formula & space group & theory & ν$_{NQR}$ of the highest-frequency ²⁰⁹Bi line [MHz] \\
\hline
Bi$_4$Cl$_3$F & Cm & r2SCAN+D4 & 302.2 \\